1. BaGe3 [P63/mmc], r2SCAN structure: HSE06 + Boltzmann transport with a constant relaxation time (remark: the same calculation in r2SCAN missed its lab check on Hall coefficients for a constant mean free path; so anisotropic that a polycrystal's value can lie far from the mean) ordinary RH at 295 K (H ∥ a, low-field limit, negative if electron-like) -0.671 ×10⁻¹⁰ m³/C, ordinary weak-field Hall coefficient at 295 K with the field along the c axis (negative for electron-like carriers) -23.8 ×10⁻¹⁰ m³/C, low-field ordinary Hall constant at 295 K, averaged over field directions (positive if hole-like) -8.37 ×10⁻¹⁰ m³/C
2. diamond cubic silicon [Fd-3m, cubic], defect pair of interstitial C and substitutional Zn, charge -1, spin 1/2, about C2v symmetry, nucleus: Si with 4 Si at 2.33 to 2.36 Å, 3.19 Å from the atom with the most spin, mean of 4 alike: HSE06 (remark: a lower, rearranged state exists; the isotropic part lacks core polarization) ²⁹Si principal hyperfine coupling constant (smallest in magnitude) -34.6 MHz, intermediate-magnitude principal value of the ²⁹Si hyperfine tensor -35.9 MHz, ²⁹Si HF tensor principal value Aii (largest in magnitude) -45.1 MHz
3. β-silicon nitride, defect pair of a vacant N site and an O dopant on a N site, lowest-energy structure taken separately for each charge: DD-r²SCAN (remark: not checked against measurements) lowest principal elastic dipole moment at charge 0 (positive sign: defect expands the lattice) -12.2 eV, intermediate eigenvalue of the elastic dipole tensor in charge state 0 (positive for lattice expansion) -7.9 eV, elastic dipole tensor, max. principal value (q = 0, > 0 for expansion) 16.7 eV
4. an antiparallel bilayer of PtS2 sliding from AbC AcB to AbC BaC stacking, at +2% biaxial strain, sites lettered from the bottom, anions in capitals: LDA (remark: not checked against measurements; the LDA lacks long-range dispersion) energy per unit area required to separate the layers 15.48 meV/Å^2
5. one Li atom on free-standing monolayer h-BN with a divacancy, at the transition state for passing through: r²SCAN+rVV10 structural deformation energy of the sheet 0.30 eV
6. rearranged form of bare C54-TiSi2(001), after adsorbing 3.8 H per nm², A = 1.57 nm² per surface cell: r²SCAN+rVV10 (remark: from a provisional projection) mean ICOHP of the intact back bonds to Si, Ti before the modification (surface Si bonded to 1 H of the added atoms) -2.79 eV, mean ICOHP of the intact back bonds to Si, Ti after the modification (surface Si bonded to 1 H of the added atoms) -2.63 eV
7. SiH2I2 surface species on tetragonal MoSi2(110) with Mo and Si in the outermost layer: rev-vdW-DF2 (remark: this method missed its lab check) adsorption energy, with more negative values meaning stronger binding -2.84 eV, formation energy referenced to gas-phase HI, SiH4 and H2 -4.18 eV
8. gas-phase reaction Y(OEt)3 + H2O → Y(OH)(OEt)2 + EtOH: r²SCAN-D4//PBE0-D3(BJ) (remark: not checked against measurements) enthalpy change of the reaction at 298 K 6.5 kJ/mol
9. the gas-phase ion-pair formation e⁻ + MgH(NEtMe) → MgH⁻ + NEtMe⁺ (rearranged) + e⁻: r²SCAN-D4//ωB97X-D3(BJ) (remark: not checked against measurements) 0 K thermochemical threshold energy 7.36 eV
10. gaseous Rh(O)H, name: hydridooxorhodium: ωB97M-V//ωB97X-D3(BJ) ground-state multiplicity 3
11. tungstenite (tungsten disulfide) [P63/mmc, hexagonal], Sn dopant on a W site: HSE06 Sn–S nearest-neighbour bond length for charge 0 2.49 Å, off-centre displacement of the Sn atom at charge 0 0.07 Å, Sn–S nearest-neighbour bond length for charge -1 2.49 Å, off-centre displacement of the Sn atom at charge -1 0.07 Å, Sn–S nearest-neighbour bond length for charge -2 2.49 Å, off-centre displacement of the Sn atom at charge -2 0.03 Å
12. gaseous RhS2, name: rhodium disulfide: CCSD(T)//ωB97X-D3(BJ) (remark: not checked against measurements; a ground state's spin is unsure; a species has a lower, rearranged form) adiabatic ionisation potential (AIP) for forming the rearranged cation 7.33 eV, vertical first electron affinity 2.71 eV